| Formula | Case | Functional | Remark | Result |
|---|---|---|---|---|
| 2×1 reconstruction of the clean Ge(001) surface | reaction GeCl4(g) → GeCl3* + Cl* (dissociative adsorption; the two halves go to facing atoms of two dimer rows) at whichever two nearby dimer atoms give the lowest path (bare Ge and bare Ge), in-plane supercell area 2.56 nm² | HSE06-D3(BJ)//r²SCAN+rVV10 | r2SCAN+rVV10 missed its lab check on barriers; a barrierless path may exist | surface reaction barrier from the adsorbed reactant, E<sub>act</sub> 0.20 eV; E<sub>TS</sub> relative to separated reactants -0.45 eV; activation energy of the reverse reaction 1.72 eV; max(E<sub>j</sub> − E<sub>i</sub>) over all states i and later states j of the reaction path 0.20 eV |
| an O vacancy with added 2 H near the interface of amorphous Al2O3 on bixbyite In2O3(001) | 5.2 Å into the amorphous Al2O3 from interface 1 | HSE06 | one site in one model; a nearby site is lower; a lower state of another sort isn't counted; a lower structure may be missing; the passivant doesn't stay bonded at the defect; includes a wider rearrangement of the stack; not checked against measurements | passivation energy E<sub>pass</sub> relative to H<sub>2</sub> molecules at E<sub>F</sub> = E<sub>VBM</sub> + E<sub>g</sub>/2 of bixbyite In<sub>2</sub>O<sub>3</sub> (< 0 if exothermic) -4.08 eV |
| a-InGaZnO (In:Ga:Zn = 2:1:1) | O atom (bonded to 2 In and 2 Zn; 3.64 Å from the defect) at an O vacancy holding one H (charge +1; as H on metal; the missing O was bonded to 4 In; nearest metals In at 2.0 Å, In at 2.3 Å, In at 2.5 Å, In at 2.7 Å and In at 3.6 Å) | HSE06 on r²SCAN geometries | such values missed their lab check; a learned potential made the glass | ¹⁷O quadrupolar coupling constant C_Q -3.19 MHz |
| bare (110)-oriented tungsten surface | O atom (bonded to 3 W of the surface) of reacted acetic acid (split into C2H4O (on W) and O (on W)), adsorbate coverage of 0.88 per nm² | r²SCAN+rVV10 | other products may be lower | shortest O–W bond length to the surface 2.00 Å; longest O–W bond length to the surface 2.12 Å; vertical distance above the highest heavy atom of the adsorbate-free surface 1.2 Å |